1. GdPd3 [Pm-3m], +1.6% biaxial strain in the (110) plane: PBEsol density 11.48 g/cm³, mean distance to the nearest neighbour 2.844 Å, shortest distance from Pd to its first shell of neighbours 2.844 Å, longest distance from Pd to its first shell of neighbours 2.927 Å, strain normal to the (110) plane -1.291 %
2. Fe3NiSi [P213, No. 198], (001) biaxial strain, ε = +1.2%: PBEsol density 7.665 g/cm³, mean distance to the nearest neighbour 2.364 Å, shortest distance from Fe to its first shell of neighbours 2.419 Å, longest distance from Fe to its first shell of neighbours 2.608 Å, strain normal to the (001) plane -1.077 %
3. CuAu-ordered AlGaN2: PBEsol density 4.737 g/cm³, mean distance to the nearest neighbour 1.909 Å, lattice constant a 3.143 Å, lattice constant c 4.426 Å, mean distance from the Al site to its 4 nearest neighbours 1.896 Å
4. BaPb2Sb2 [Cmc21, No. 36]: PBEsol density 7.596 g/cm³, mean distance to the nearest neighbour 3.094 Å, lattice constant a 4.811 Å, lattice constant b 17.83 Å, lattice constant c 8.106 Å, mean distance from the Pb site to its first shell of neighbours 3.474 Å